Simulation summary

Ti3AsN(130) slab in Cmcm by r²SCAN → electron work function 3.80 eV
Er-Os compound Er2Os in Pnma, (102) slab by r²SCAN → electron work function 3.05 eV
calcium nickel germanide CaNi2Ge2 in I4/mmm, (105) slab, spin polarisation off by r²SCAN → electron work function 3.65 eV
titanium sulfide Ti3S in Cmcm, (041) slab by r²SCAN → electron work function 3.83 eV